DFT results

Task: estimate the PBEsol result for GaN: GaN with 1 F, 1 N and 1 Si added, and 1 Ga removed, structure 7cd6f6.
Answer: E − E_start -0.99 eV